Calculated properties

## monoclinic ZrSnSe₄ (P2/m), under -3% of biaxial strain in the (100) plane ({0001} on the underlying hexagonal axes)
optB88-vdW results
remark: doubtful
density of electronic states g(E) within roughly 0.4 eV on either side of the Fermi level: 0.225 states/eV per atom

## CGeSi6 (P3m1)
DFT-PBEsol results
density of electronic states g(E) within roughly 0.4 eV on either side of the Fermi level: 0.112 states/eV per atom

## orthorhombic NbMoN₂ (Pmm2), hafnium at the niobium position (Hf_Nb), 1 in 8
PW91 results
density of electronic states g(E) within roughly 0.4 eV on either side of the Fermi level: 0.373 states/eV per atom

## L12-ordered Fe₃Pt, lead at the platinum position (Pb_Pt), 12.5% Pb
TPSS results
density of electronic states g(E) within roughly 0.4 eV on either side of the Fermi level: 1.055 states/eV per atom
electron spin polarization in an energy window around E_F: -45.96 %
total spin magnetic moment of the cell: 65.03 μB
maximum atom-resolved spin moment: 2.628 μB

## GeSi3 (R-3m), neutral Ge vacancy, 32-atom cell
r2SCAN+D3(BJ) results
density of electronic states g(E) within roughly 0.4 eV on either side of the Fermi level: 0.464 states/eV per atom

## Co2Si-type dinickel germanide
DFT (r2SCAN) results
density of electronic states g(E) within roughly 0.4 eV on either side of the Fermi level: 0.445 states/eV per atom

## tetragonal Ni₁₂AlGeSi₂ (I4/mmm)
SCAN results
remark: doubtful
density of electronic states g(E) within roughly 0.4 eV on either side of the Fermi level: 0.621 states/eV per atom

## monoclinic HfTi₃Si₈ (C2), aluminum at the silicon position (Al_Si) (next to 2 Hf, 6 Si and 4 Ti), 1 in 24
DFT-PBE results
density of electronic states g(E) within roughly 0.4 eV on either side of the Fermi level: 0.264 states/eV per atom